Calculated properties

When Ca3Ag3PAs2 (P-6) is calculated with r2SCAN+D3(BJ), the atomic volume is 20.4 Å3/atom. We ran LAK on ordered W₀.₅Mo₀.₅ (Cmmm, No. 65) (-3.6% biaxial strain in the (001) plane) and found that its D(E) averaged from about 0.2 eV below to about 0.2 eV above E_F is 0.472 states/eV per atom, its strain-induced change in total energy is 68.57 meV per atom and its half-trace of the in-plane stress tensor (compression negative) is -19.96 GPa. We ran MACE-MPA-0 (machine-learned potential) on MgCdMnO₃ (P3m1, No. 156) (remark: without LO-TO splitting) and found that its highest phonon wavenumber at q = 0 (without LO–TO splitting) is 535 1/cm. When RhCo (R3̄m, No. 166) is calculated with DFT-LDA, the D(E) averaged from about 0.2 eV below to about 0.2 eV above E_F is 1.590 states/eV per atom, the Fermi-surface average of v_F is 3.717 10⁵ m/s, the spin polarisation of the electronic states near the Fermi level is -0.65 % and the maximum site-projected spin moment is 1.288 μ_B. We ran r2SCAN meta-GGA on TiNbNi₂Si₄ (P2/m, No. 10) and found that its D(E) averaged from about 0.2 eV below to about 0.2 eV above E_F is 0.508 states/eV per atom. When VSn₃S₇Se (P3m1, No. 156) (+2% biaxial strain in the (0001) plane) is calculated with HSE06 hybrid DFT, the maximum site-projected spin moment is 1.268 μ_B. We ran PBE+D3(BJ) on ordered InSe₀.₅S₀.₅ (R3m, No. 160) and found that its directional harmonic mean hole mass ⟨1/m_h*⟩⁻¹ is 0.162 m₀. We ran DFT (PBEsol) on GaB3As2Sb2 (P3m1) and found that its atomic volume is 17.9 Å3/atom. We ran r2SCAN meta-GGA on half-Heusler ScPdSb (F-43m) and found that its bulk modulus B is 109 GPa. When InAlPAs (R3m, No. 160) is calculated with r2SCAN meta-GGA, the theoretical bandgap energy is 1.28 eV. We ran r2SCAN+rVV10 on WMoO6 (P21) and found that its directional harmonic mean hole mass ⟨1/m_h*⟩⁻¹ is 1.673 m₀. When Ga₃AlAs₃Bi (Amm2, No. 38) is calculated with GFN1-xTB (tight binding) (remark: without LO-TO splitting), the highest phonon wavenumber at q = 0 (without LO–TO splitting) is 258 1/cm.